Task: estimate the DFT-r2SCAN result for a neutral Ge antisite on the Si site (Ge_Si) (site 5 of 10) in GeSi10Sn in P3m1 (48-atom supercell, referenced to the pure elements).
Answer: formation enthalpy 0.00 eV

Task: estimate the DFT-PBEsol result for neutral F in an interstitial position (F_i) in Ge8SiSn7 in P1 (32-atom supercell, referenced to the pure elements) (remark: doubtful).
Answer: formation enthalpy -2.61 eV

Q: What does DFT (LDA) give for a neutral Se antisite on the Te site (Se_Te) in S2SeTeZn4 in Pmm2 (32-atom supercell, referenced to the pure elements) (remark: doubtful: it includes the strain energy of another functional's geometry)?
A: The formation enthalpy is -0.53 eV.

Task: estimate the DFT-r2SCAN result for a neutral Si interstitial (Si_i) in CaGaLaSi in Amm2 (28-atom supercell, referenced to the pure elements).
Answer: formation enthalpy 1.21 eV

Q: What does r2SCAN-L give for a neutral Ta vacancy in ScTaO4 in P2/m (24-atom cell, from the pure elements) (remark: doubtful: it includes the strain energy of another functional's geometry)?
A: The formation enthalpy is 13.70 eV.

Q: What does DFT-HSE06 give for a neutral missing At atom (v_At) in a sheet of AtLaO (24-atom supercell, referenced to the pure elements) (remark: doubtful: it includes the strain energy of another functional's geometry)?
A: The formation enthalpy is 3.69 eV.

Q: What does PET-MAD-S 1.6 (machine-learned potential) give for a neutral In-on-Bi antisite in Au4InBiSb2 in I4/mmm (32-atom cell, from the pure elements)?
A: The formation enthalpy is -0.58 eV.

Task: estimate the MACE-MPA-0 (machine-learned potential) result for a neutral Sb vacancy (3-fold site) in Ba3Sc2Sb4 in C2/m (36-atom cell, from the pure elements).
Answer: formation enthalpy 3.20 eV